First-principles data

Task: estimate the RPBE//r2SCAN+rVV10 result for the reaction N-Zr(NMe2)3* + NH3 + NH3 → N-Zr(NH2)(NMe2)2* + HNMe2 + NH3 (co-reactant's ligand exchange; following N-H* + Zr(NMe2)4 → N-Zr(NMe2)3* + HNMe2; the grafted Zr is bonded to one NH and one NH2 of the surface) on β-Si$_{3}$N$_{4}$(0001) with respective NH$_{2}$ and NH surface densities of 6.0 and 6.0 nm⁻² (1.50 nm² supercell) (remark: not checked against measurements).
Answer: reaction energy (from the separated reactants to the separated products) -0.49 eV, reaction energy (from the separated reactants to the separated products, at the best site found) -0.39 eV, reaction energy (from the separated reactants to the adsorbed products, before desorption) 0.08 eV and desorption energy of both gaseous products -0.57 eV

Task: estimate the ωB97X-D3(BJ) result for the transition state of the gas-phase ligand exchange NiH(tmeda)Cl + SiH4 → NiH2(tmeda) + SiH3Cl (singlet path; tmeda: tetramethylethylenediamine).
Answer: Si-Cl distance (forming bond) 2.22 Å and Si-Cl Mayer bond order (forming bond) 0.80

Task: estimate the DFT-HSE06 result for an interstitial H atom near the interface of a SiO$_{2}$ layer on Si(111) (0.8 Å from interface 2 in a-SiO$_{2}$, bonded to 1 O for q = +1 and to 1 Si for q = -1) (remark: one site in one model; a metastable level; its rebonding leaves an atom further out short of a bond; this method missed its lab check; includes rebonding).
Answer: vertical level above valence band of Si (charge 0 to +1) 0.02 eV, relaxation energy after the vertical transition (charge 0 to +1) 0.72 eV and mass-weighted displacement ΔQ between the charge states (+1/0) 7.5 amu^½ Å

Q: What does DFT-PBEsol give for a single Co adatom on Al(111) with Ge in a quarter of its top layer (remark: not checked against measurements; the adatom is metastable, as it's lower once it enters or rearranges the surface; functionals disagree on its spin; the added element's arrangement is assumed)?
A: The hopping diffusion barrier in the easiest direction is 0.326 eV and the barrier for exchange with a surface atom is 0.007 eV.

Q: What does rev-vdW-DF2 give for α-In$_{2}$Se$_{3}$-prototype In$_{2}$S$_{3}$ bilayer (top layer fourfold side up, bottom layer fourfold side down) sliding from AbBcA BaCcB to AbBcA CbAaC (strain: -2% biaxial, stacking order: bottom → top, anions: uppercase) (remark: not checked against measurements; a layer's own planes slip at some shifts, so it may keep its form only by symmetry; this method probably binds layers somewhat too strongly; a change to the β form may be easier than sliding)?
A: The sliding barrier is 19.36 meV per unit cell and the sliding barrier per area is 1.538 meV/Å².

Task: estimate the PBEsol at r2SCAN's lattice result for a nearest-neighbor N$_\text{O}$–N$_\text{O}$ pair in monoclinic gallium sesquioxide (charge +2, at a 3-fold site of O, Ci symmetry, local vibrational mode: the only one, mainly a stretch of N-N) (remark: its lab check passed, but had no case like this).
Answer: harmonic wavenumber 1542 cm-1

Q: What does DFT-r2SCAN give for a near-interface Si-O bond in amorphous SiO$_{2}$/β-Ga$_{2}$O$_{3}$($\bar{2}$01) (1.7 Å into the amorphous SiO2 from interface 1, total charge 0, reaction: Si-O + H2O → Si-OH + H-O) (remark: one path at one site in one model; the bonds that change differ from those named; only H's modes are counted, with one too many at the saddle; not checked against measurements)?
A: The zero-point correction to the forward barrier (with hydrogen) is 0.006 eV, the zero-point correction to the forward barrier (with deuterium) is 0.004 eV, the zero-point correction to the reverse barrier (with hydrogen) is 0.072 eV, the zero-point correction to the reverse barrier (with deuterium) is 0.051 eV, the zero-point correction to the reaction energy (with hydrogen) is -0.066 eV and the zero-point correction to the reaction energy (with deuterium) is -0.046 eV.

Task: estimate the transition-state theory on r2SCAN+rVV10 result for the reaction SiH3* → SiH2* + H* (decomposition of an adsorbed fragment; the group's H moves to a surface Si atom that is three or more bonds from its site, and its Si atom bonds to a surface Si atom that is two bonds from its site) at the two atoms of one dimer (Si-SiH3 and Si-H) on otherwise clean Si(001)-2×1, strained by −3.0% in its plane (2.22 nm² cell) (remark: this method missed its lab check on barriers; a state with two lone dangling bonds may have a lower, spin-polarized form).
Answer: log10 of the rate constant of crossing the barrier in s⁻¹ (400 °C) 4.5, log10 of the rate constant of crossing the barrier in s⁻¹ (600 °C) 6.1, log10 of the rate constant of crossing the barrier in s⁻¹ (800 °C) 7.2 and log10 of the rate constant of crossing the barrier in s⁻¹ (1000 °C) 7.9